Simulation summary

* rhombohedral WTa3K2O12 (R-3m, No. 166): DFT-r2SCAN mean Bader charge (K) 0.93 e, mean Bader charge (Ta) 3.07 e, mean Bader charge (W) 3.22 e, mean Bader charge (O) -1.19 e
* triclinic CuSnN2H12O6 (P-1, No. 2): r2SCAN+U+rVV10 mean Bader charge (N) -1.18 e, mean Bader charge (H) 0.52 e, mean Bader charge (Cu) 1.17 e, mean Bader charge (Sn) 2.59 e, mean Bader charge (O) -1.28 e
* rhombohedral In2Zn2Ca2Sr (R-3m, No. 166): DFT-r2SCAN mean Bader charge (Sr) 1.39 e, mean Bader charge (Ca) 1.28 e, mean Bader charge (Zn) -0.61 e, mean Bader charge (In) -1.36 e
* CoTi2S4 (C2/m): DFT-r2SCAN mean Bader charge (Co) 0.77 e, mean Bader charge (Ti) 1.74 e, mean Bader charge (S) -1.06 e